rhombohedral ordered SnSe0.5S1.5 (No. 166), under biaxial strain of -2.4% in the (0001) plane
functional: r²SCAN
remark: doubtful
direction-averaged optical dielectric constant: 6.977
mean long-wavelength refractive index: 2.641